Simulation summary

PBE+D3(BJ) run on NbMoS4 (niobium molybdenum sulfide) (C2/m), nanosheet, 1 ML finished: mean distance to the nearest neighbour = 2.422 Å, height between the outermost atoms = 3.135 Å, lattice constant a = 3.245 Å, lattice constant b = 5.624 Å
HSE06 run on VNbO4 (I41md) finished: computed band gap = 2.3 eV
PBEsol run on TlW6O18 (thallium tungsten oxide) (P6mm), Mn_{W} defect (site 1 of 2), 1/6 substitution finished: density of states within about 0.4 eV of the Fermi level = 0.129 states/eV per atom, spin polarisation near the Fermi level = 93.90 %, net spin moment of the cell = 2.001 μB, largest spin moment on one atom = 1.665 μB
PBEsol run on tetragonal stannous fluoride finished: formation energy = -2.2 eV per atom [observed: SnF2 (monoclinic, C2/c): formation enthalpy -649 kJ/mol]
PBE+D3(BJ) run on MoSeTe (Pm) finished: density of states within about 0.4 eV of the Fermi level = 0.349 states/eV per atom
LDA run on ordered Ge0.5Si2.5N4 (I-4), V_{Si} (q = 0) defect (site 2 of 2), 28 atoms/cell finished: mean outward shift of the defect site's first shell of neighbours = 0.191 Å, largest shift of a host atom = 0.237 Å
LDA run on Cu2As (copper arsenide) (P4/nmm), (100)-oriented surface, 9.6 Å thick film finished: computed band gap = 0.0 eV
HSE06 run on wurtzite aluminum phosphide(10-10) surface (P6_3mc), 16.8 Å thick film (remark: doubtful: the step to a band edge, which was taken from another method's bands, may not hold here) finished: computed band gap = 2.6 eV [observed: bulk AlP (F-43m): band gap 2.45 eV (300 K)]
PBE run on Ti3Mo4 intermetallic (C2/m), (110)-oriented surface, 12.7 Å thick film finished: surface energy = 2.6 J/m²
HSE06 run on TiSi4C5 (Cm) finished: computed band gap = 1.8 eV
PBEsol run on NbSb5O6 (I4/mmm) finished: density = 6.798 g/cm³, mean distance to the nearest neighbour = 2.186 Å, lattice constant a = 6.442 Å, lattice constant c = 9.390 Å, mean distance from Nb to its 4 nearest neighbours = 2.002 Å, mean distance from Sb to its 4 nearest neighbours = 2.367 Å
PBE run on In2Ga3AsN4 (P1) (remark: doubtful: it includes the strain energy of another functional's geometry) finished: energy of mixing from In2Ga3As5 and In2Ga3N5 in the C2 structure = 115.4 meV/atom